Zr2Ni2Sn (space group No. 65), +0.75% (010) biaxial strain by r2SCAN => lowest zone-center optical phonon frequency (negative if imaginary) 90.48 cm⁻¹
Ta2Nb2CN3 (space group Amm2) by PBEsol => lowest zone-center optical phonon frequency (negative if imaginary) 159.6 cm⁻¹, EPC constant λ 0.255, electron mean free path λ (300 K) 7.859 nm
BaTiF6 (space group R-3m), +2.4% uniaxial strain along [11-20] by HSE06 => calculated bandgap 6.72 eV
MgSnS2 (space group P3m1) by BEEF-vdW => elastic-constant Debye temperature TD 264.0 K